crystal; symmetry; case; theory; remark; result
W at the Rh(111)/TaN(0001) coincidence interface with N-terminated WC-type TaN; -; interfacial solute density of one atom per 1.00 nm², 16:13 surface cells in coincidence at 13.9°, TaN side strained by 1.5% and 1.5%; PBEsol; "the same calculation in r2SCAN missed its lab check; an idealized interface, with no sites tried inside the TaN; the fracture surfaces are metastable"; Rice-Wang strengthening energy per solute atom (positive = strengthening, negative = embrittling), solute remaining on the Rh surface 0.00 eV
amorphous In-Ga-Zn oxide (In:Ga:Zn = 2:3:1); -; "In atom (neighbours O at 2.04, 2.09, 2.17, 2.21 and 2.27 Å; nearest metal Ga at 3.09 Å), defect-free, quenched sample 6"; HSE06 ΔSCF on r²SCAN geometries; "not checked against measurements; a learned potential made the glass"; XPS chemical shift ΔEb of the In 3d level relative to its mean in the defect-free film 0.01 eV
α-aluminium oxide; -; Ga–O defect pair (Ga(Al)–O(i)), charge +1, C1 symmetry, local vibrational mode: the only one, mainly a stretch of O-O; RPBE at r²SCAN's lattice; its lab check passed, but had no case like this; wave number within the harmonic approximation 1093 cm-1
HfO2(-111) (monoclinic, clean surface); -; "N atom (bonded to 2 C and Zr, and to Hf of the surface; N-C 1.46 to 1.48 Å, N-Zr 2.37 Å, N-surface Hf 2.37 Å) of intact adsorbed ZrCp(NMe2)3, adsorption density 0.76 nm⁻²"; r²SCAN ΔSCF on r²SCAN+rVV10 geometries; its lab check passed, but had no case like this; N 1s core-level binding energy (CLBE, from the surface's pre-adsorption vacuum level, aligned to one measured peak) 403.20 eV
reaction Hf(CH3)2Cp2* + H* → Hf(CH3)Cp2* + CH4* on Hf/N-terminated HfN(100); -; -; r²SCAN+rVV10//rev-vdW-DF2; "this method puts whole depositions too far uphill; an adsorbed state has a lower form, perhaps behind a barrier"; reaction energy for separately adsorbed reactants and products -0.59 eV
Co(0001) clean surface; -; "reaction NMe2* + H* → HNMe2 (ligand's removal by adsorbed hydrogen; following HNMe2 → NMe2* + H*), 0.84 nm² slab cell"; transition-state theory on RPBE//r²SCAN+rVV10; not checked against measurements; "log₁₀ of the first-order rate constant for barrier crossing at 100 °C, in s⁻¹ -1.3; log₁₀ of the first-order rate constant for barrier crossing at 200 °C, in s⁻¹ 1.8; log₁₀ of the first-order rate constant for barrier crossing at 300 °C, in s⁻¹ 3.8; log₁₀ of the first-order rate constant for barrier crossing at 400 °C, in s⁻¹ 5.3"
wurtzite gallium mononitride; -; Al–B defect pair (AlGa–BGa), charge +1, spin 1/2, about Cs symmetry, nucleus: Al with 4 N at 1.88 to 1.89 Å, part of the defect, 1.89 Å from the atom with the most spin; HSE06; -; "quadrupole coupling constant CQ(²⁷Al) 4.21 MHz; ηQ 0.10; Voronoi spin population of the atom -0.001 electrons; integrated s spin density inside the atomic PAW sphere -0.003 electrons; site-projected net spin of p character (PAW sphere) -0.005 electrons; d contribution to the site's PAW-sphere spin magnetisation 0.004 electrons"
zinc interstitial in amorphous ZrSiO4; -; total charge +2, sample mean over the set of cells; HSE06 on r²SCAN geometries; "not checked against measurements; a learned potential made the glass"; migration energy barrier to a distance of 10 Å, referenced to the lowest site 1.81 eV
Ge4Se3S; P-1; Be incorporated on the Ge sublattice (BeGe), ordered alloy, site 2i, nearest neighbors S ×1 and Se ×2, mean distance 2.53 Å, μ set to pure-element values; rev-vdW-DF2 with HSE06 band edges; "a lower state may be missing; not checked against measurements"; "formation energy for EF in the middle of the band gap -0.37 eV; defect charge state q (EF at midgap) 0.00 e"
gaseous SbCl3(thf); -; name: trichloro(tetrahydrofuran)antimony; G0W0@ωB97X-D3(BJ)//ωB97X-D3(BJ); not checked against measurements; "electron binding energy of occupied level 14, numbered downward from the highest with degenerate levels taken together 15.1 eV; electron binding energy of occupied level 15, numbered downward from the highest with degenerate levels taken together 16.1 eV; electron binding energy of occupied level 16, numbered downward from the highest with degenerate levels taken together 17.1 eV; electron binding energy of occupied level 17, numbered downward from the highest with degenerate levels taken together 17.5 eV; electron binding energy of occupied level 18, numbered downward from the highest with degenerate levels taken together 18.1 eV; electron binding energy of occupied level 19, numbered downward from the highest with degenerate levels taken together 20.1 eV"
bare hexagonal La2O3(0001); -; ordered monolayer of the sulfonic acid C10H5F17O3S (R-SO3H → RSO3* + H*, R = 1H,1H,2H,2H-perfluorodecyl, H* on a surface anion), 3.74 molecules per nm², 2 per cell; rev-vdW-DF2; "not checked against measurements; includes a rearrangement of the surface"; "energy change per molecule on reaction of the gas with the uncoated surface (negative if energy is released) -3.23 eV; monolayer formation energy per unit area from the uncoated surface and the gas (negative if favourable) -12.1 eV/nm²"
in-plane S diffusion at the Rh(111)/TiN(111) coincidence interface (N-terminated TiN); -; commensurate 16:13 interface supercell, rotated 13.9°, TiN strained -0.4%/-0.4%; PBEsol; "the same calculation in r2SCAN missed its lab check; an idealized interface"; "S_Rh–V_Rh pair migration barrier along [-101] 0.97 eV; S_Rh–V_Rh pair migration barrier along [1-21] 0.97 eV"
interstitial H in amorphous In-Ga-Mg-O with an In:Ga:Mg atomic ratio of 1:1:1; -; -; DD-PBE0; "a learned potential made the glass; not checked against measurements; some of its traps are shallow in r2SCAN, and may ionise in a larger cell"; site-to-site standard deviation of the energy difference between the OH configuration with two adjacent trapped electrons and the hydride configuration (q = -1) 0.41 eV
gaseous BMe3; -; name: trimethylborane; binary-encounter-Bethe (BEB) theory on Hartree-Fock orbitals with an ωB97M-V threshold; this method missed its lab check; total electron-impact ionization cross section at the peak 11.1 Å²
glassy Ga2O3; -; Ga atom (bonded to 5 O at 1.89 to 1.96 Å), pristine, quenched model 5; r²SCAN with semicore states; "such values missed their lab check; a learned potential made the glass"; C_Q(⁷¹Ga) 22.6 MHz
gaseous Zn(OH)(acac); -; name: (acetylacetonato)(hydroxo)zinc; G0W0@ωB97X-D3(BJ)//ωB97X-D3(BJ); -; electron binding energy of occupied level 1, numbered downward from the highest with degenerate levels taken together 9.2 eV
(0001)-oriented β-Si3N4 with 6.0 OH and 6.0 NH surface species per nm²; -; "band of the O-H stretch of hydrogen-bonded OH bonded to Si (the higher in wavenumber of 2 such; 2 modes per cell) at the reacting site after the step O-H* + Hf(NMe2)4 → O-Hf(NMe2)3* + HNMe2, lateral cell size 1.5 nm²"; PBEsol; "such values missed their lab check in r2SCAN+rVV10; the product may have lower forms"; intensity-weighted band centre (harmonic) 3166 cm-1
reaction Ru(chd)(CO)3* → Ru(cyclo[CH2CHCHCHCHCH])(CO)3* + H* on Al-terminated RuAl(100) precovered with 4.3 C2H5 per nm²; -; 1.61 nm² cell, chd: 1,3-cyclohexadiene; RPBE//rev-vdW-DF2; "the barrier may be too high, as the path starts above the reactants' lowest state; no saddle was found on the path"; apparent barrier along the proposed path, referenced to the gas-phase reactant 4.36 eV
bare Rh(111); -; "band of the wag of CH2 bonded to C and Rh (mixed with the rock of CH3 bonded to C; one mode per cell) at the reacting site after the step ZnEt2 → ZnEt* + Et*, 1.0 nm² cell"; r²SCAN+rVV10; "such values missed their lab check in r2SCAN+rVV10; the product may have lower forms"; "wave number (harmonic) 1113 cm-1; harmonic wavenumber ν̃ of the deuterated analogue (D instead of H) 908 cm-1"
Zn4SeS3; P-43m; Ta at an interstitial site (Ta(i)), ordered alloy, chemical potentials referenced to the elemental phases; r²SCAN with HSE06 band edges; "a lower state may be missing; not checked against measurements"; "formation energy for EF in the middle of the band gap 3.83 eV; defect charge state q (EF at midgap) 2 e"
cubic ZnS (F-43m) doped with I on 3.12% of the S sites (8.0×10²⁰ cm⁻³); -; periodically repeated neutral dopants, lattice constants fixed at the undoped r2SCAN values, no SOC; LAK on r²SCAN geometries; the same calculation in HSE06 missed its lab check; calculated doping-induced band gap change between the host-like band edges -0.001 eV
clean C54-TiSi2(001) slab; -; Hf atom (bonded to H, 3 N and C, and to 2 Si of the surface) of intact adsorbed HfCp(NMe2)3, adsorption density 0.64 nm⁻²; r²SCAN+rVV10; "the thin slab distorts; the surface is metastable, as it has a lower form; partly dissociated, with a bond stretched by over 18%; at best metastable, as a reacted form is lower"; "d_Hf-H 1.99 Å; shortest Hf-N bond distance 2.06 Å; length of the longest hafnium–nitrogen bond 2.25 Å; d_Hf-C 2.40 Å; shortest adsorbate–surface Hf–Si distance 2.71 Å; longest Hf–Si bond length to the surface 2.99 Å"
Si2N2O layer on the (001) surface of silicon; -; "O atom (bonded to 2 Si at 1.65 to 1.66 Å with an angle of 131°; 0.7 Å from the defect's centre; 3.3 Å into the amorphous Si2N2O from the interface) at an N vacancy (charge 0; spin moment 1 μB; 2.7 Å into the amorphous Si2N2O from the interface) in a stack"; PBEsol ΔSCF on HSE06 geometries; "atoms' shifts narrowly missed their lab check; one small model of the interface; atoms move off their sites"; "O 1s core-level shift in the initial-state approximation, relative to the average for atoms inside the amorphous Si2N2O in the absence of the defect 0.41 eV; final-state contribution to the O 1s core-level shift relative to the mean line inside defect-free amorphous Si2N2O -0.38 eV"
α-cristobalite SiO2(101) with 4.9 single silanols per nm²; -; band of the O-H stretch of hydrogen-bonded OH bonded to Si (one mode per cell) at the reacting site after the step O-HfCl3* + tBuOH → O-HfCl2(OtBu)* + HCl (earlier: HfCl4 binds at O-H and loses Cl as HCl), 1.6 nm² cell; r²SCAN+rVV10; "such values missed their lab check in r2SCAN+rVV10; the product may have lower forms"; "wave number (harmonic) 3319 cm-1; harmonic wavenumber ν̃ of the deuterated analogue (D instead of H) 2422 cm-1"
amorphous In-Ga oxide (In:Ga = 1:2); -; "O atom (bonded to 2 In and 1 Ga; 3.75 Å from the defect) at an O vacancy (charge +2; the missing O was bonded to 1 In and 2 Ga; nearest metals Ga at 2.4 Å, In at 2.5 Å, Ga at 2.5 Å, In at 3.1 Å and Ga at 3.6 Å)"; LAK on r²SCAN geometries; "such values missed their lab check; a learned potential made the glass; includes a lasting rearrangement of the glass"; ¹⁷O quadrupolar coupling constant C_Q 5.03 MHz
hydroxylated m-ZrO2(-111) slab with 4.5 bridge-bonded OH per nm² of surface; -; "F atom (bonded to Cl; accepting an H bond from O) of intact adsorbed ClF3, adsorption density 0.75 nm⁻²"; r²SCAN on r²SCAN+rVV10 geometries; at best metastable, as a reacted form is lower; Bader effective charge of fluorine in the ground state -0.47 e
gaseous Fe(CO)4(NMe3); -; name: tetracarbonyl(trimethylamine)iron; G0W0@ωB97X-D3(BJ)//ωB97X-D3(BJ); not checked against measurements; "electron binding energy of occupied level 7, numbered downward from the highest with degenerate levels taken together 14.2 eV; electron binding energy of occupied level 8, numbered downward from the highest with degenerate levels taken together 14.7 eV; electron binding energy of occupied level 9, numbered downward from the highest with degenerate levels taken together 15.1 eV; electron binding energy of occupied level 10, numbered downward from the highest with degenerate levels taken together 15.7 eV; electron binding energy of occupied level 11, numbered downward from the highest with degenerate levels taken together 16.1 eV; electron binding energy of occupied level 12, numbered downward from the highest with degenerate levels taken together 16.9 eV"
amorphous mixed oxide of indium, gallium and zinc in the atomic proportions 5:1:3; -; "O atom (of a hydroxyl; neighbours In at 2.21 Å (which has 6 O), In at 2.24 Å (5 O), In at 2.37 Å (6 O); H at 0.992 Å; 0.99 Å from the defect) at interstitial H (charge +1; as a hydroxyl; nearest metals Ga at 2.5 Å, In at 2.6 Å, In at 2.6 Å, In at 2.9 Å and In at 3.1 Å), convolved with a 1 eV broadening function, energies calibrated on the observed peak of ZnO"; LAK with a full core hole on r²SCAN geometries; "not checked against measurements; a learned potential made the glass"; "σ_peak (O K-edge absorption, 1st of 3 peaks) 1.00 Mb; O K-edge absorption cross section at the 2nd of 3 peaks 1.05 Mb; oxygen K-edge X-ray absorption cross section at peak 3 of 3 0.41 Mb"
the gas-phase dissociative ionization e⁻ + Zr(NMe2)2(OH)2 → Zr(NMe2)(OH)2 + NMe2⁺ (rearranged) + 2 e⁻; -; -; ωB97M-V//ωB97X-D3(BJ); not checked against measurements; 0 K thermochemical limit for the reaction 9.42 eV
cubic Y2O3; Ia-3; Ge on Y's site next to Si on Y's site, charge +2, C1 symmetry, local vibrational mode: the highest of 4 found about its light atoms, mainly a stretch of O-Si; PBEsol at r²SCAN's lattice; its lab check passed, but had no case like this; wave number within the harmonic approximation 795 cm-1
intermediate species formed as Mo(NH2)3Cl2 and NH3 undergo gas-phase protonolysis to Mo(NH2)4Cl and HCl; -; doublet, whose only reacting bonds are the old H-N and the new Mo-N, off the path; ωB97M-V//ωB97X-D3(BJ); not checked against measurements; 298 K enthalpy referenced to the isolated reactants 10.1 kJ/mol
oxidative attack of H2O2 on the Si–Ge bond of the Si(GeH3)(OH)2–GeH3 cluster model of SiGe in water; -; 1 extra explicit H2O, 1 M etchant, multistep oxidation; ωB97M-V/C-PCM//B3LYP-D4; this method missed its lab check; "ΔG(separated reactants → reactant complex) at 25 °C 24.4 kJ/mol; ΔG(separated reactants → TS1) for Si-O formation with 2 H transfers at 25 °C 106.5 kJ/mol; Gibbs free energy change for forming the intermediate adduct from the separated reactants at 25 °C 67.3 kJ/mol; Gibbs free energy of TS2 (Ge–O bond formation, Si–Ge and O–O bond cleavage, H transfer) relative to the separated reactants at 25 °C 83.1 kJ/mol; Gibbs energy ΔG of the post-reactive complex relative to the reactants at infinite separation (25 °C) -456.6 kJ/mol"